DFT results

Crystal & Space group & Theory & N(E) within ~0.4 eV of E$_{F}$ [states/eV per atom] \\
\hline
Cd$_{7}$S$_{5}$Se$_{2}$ & C2/m & DFT-PBEsol & 0.196 \\